Computed values

We ran rev-vdW-DF2 on an ordered monolayer of the carboxylic acid C12H24O2 (R-COOH → RCOO* + ½ H2, R = undecyl) on clean Cu(100) (surface density 4.51 molecules per nm², 2 in each cell) (remark: not checked against measurements) and found that its SAM formation energy per molecule vs the unfunctionalized surface and gas-phase precursor (negative if exothermic) is -1.78 eV, its area-normalised energy of reaction between the uncoated substrate and the vapour (negative when exothermic) is -8.0 eV/nm² and its work function of the surface without the monolayer is 4.81 eV.